According to rev-vdW-DF2, C2 on O-precovered Ru(0001) (7.9 O/nm²) (supercell area of 1.02 nm²) (remark: the layer rearranges into a higher form than its reference, and a lower one may exist) has a q_Bader(ads) of -0.79 e, a ΔΦ_ads of 0.15 eV and a highest adsorbate normal-mode frequency (harmonic approximation) of 1395 1/cm. According to rev-vdW-DF2, Mo(CO)6 adsorbed on Mo(110) with a precoverage of 9.1 NH nm⁻² (supercell area of 1.75 nm²) has a q_Bader(ads) of -3.17 e, a ΔΦ_ads of 0.88 eV and a highest adsorbate normal-mode frequency (harmonic approximation) of 1963 1/cm. According to r²SCAN+rVV10, the O3 adsorption complex on an amorphous SiO2 surface carrying Si-CH3 groups (4.1 groups/nm²) (0.69 intact molecules per nm²) (remark: one small patch, and a learned potential made the glass; at best metastable, as a reacted form is lower in r2SCAN+rVV10) has a total Bader charge summed over the adsorbate atoms, net of nuclear charge of -0.03 e and a ΔE_vac on adsorption of 0.04 eV. According to r²SCAN+rVV10, ZrCp(NMe2)3 adsorbed on hydroxylated α-Al2O3(0001), with 15.3 bridging OH per nm² (0.73 intact molecules per nm²) has a total Bader charge summed over the adsorbate atoms, net of nuclear charge of 0.03 e and a ΔE_vac on adsorption of 0.23 eV.